Q: What does r2SCANh give for orthorhombic Ba2SiO4 (Pnma) (on the r2SCAN structure)?
A: The calculated minimum vertical gap between the valence and conduction bands is 6.24 eV.

Q: What does GGA-PBEsol give for orthorhombic CaSiN2?
A: The formation energy is -1.37 eV/atom.